First-principles data

Q: What does r2SCAN give for CaTh₃C₆ [#161]?
A: The shear modulus is 49 GPa and the Young's modulus is 126 GPa.

Task: estimate the r2SCAN+rVV10 result for Ge₃SiS₈(301) surface [#82] (remark: may be polar).
Answer: surface energy 0.6 J/m2

Task: estimate the r2SCAN result for Ca₃ReN₃ [#176] (remark: the magnetic order is undecided).
Answer: largest atomic moment 0.39 μB, magnetisation 0.19 T and size of the spin polarisation at Fermi level 94 %

Q: What does r2SCAN+rVV10 give for zinc phosphorus triselenide(0001) surface [#148]?
A: The ionization energy is 5.8 eV.